Task: estimate the PBE0-D3(BJ)//ωB97X-D3(BJ) result for the gas-phase dissociative electron attachment e⁻ + tBuBr → tBu + Br⁻ (parent molecule: tert-butyl bromide) (remark: not checked against measurements).
Answer: 0 K thermochemical threshold energy -0.42 eV

Task: estimate the r2SCAN-D4//ωB97X-D3(BJ) result for the AlH₂⁺ + NH₃ + 2e⁻ channel in electron ionization of gas-phase AlH₂(NH₃) (remark: not checked against measurements).
Answer: 0 K thermochemical threshold energy 8.32 eV

Q: What does PBE0-D3(BJ)//ωB97X-D3(BJ) give for the gas-phase dissociative electron attachment e⁻ + AlMe(SiMe3) → AlMe + SiMe3⁻ (remark: not checked against measurements)?
A: The 0 K thermochemical threshold energy is 0.82 eV.

Task: estimate the PBE0-D3(BJ)//ωB97X-D3(BJ) result for the Al(SiCl₃)Cl + Cl⁺ + 2e⁻ channel in the electron ionization of gas-phase Al(SiCl₃)Cl₂ (remark: not checked against measurements).
Answer: 0 K thermochemical threshold energy 17.77 eV